Task: estimate the a mean-field microkinetic model on r2SCAN+rVV10//rev-vdW-DF2 (worse than guessing on published processes) result for thermal ALD of TiSi2 with TiCl4 precursor followed by SiH3Cl co-reactant on TiSi2(021) (C49 phase, Si termination, a < c < b) (doses: 10 Pa for 2 s then 100 Pa for 10 s, with 5 s purges) (remark: this model missed its lab check; some by-products' volatility is assumed; saturation is unsure, as dense layers rebuild the surface; no growth of TiSi2; that may be false, as this functional puts deposition too far uphill).
Answer: net Si growth per cycle (400 °C) -0.056 atoms/nm² and net Ti growth per cycle (400 °C) -0.028 atoms/nm²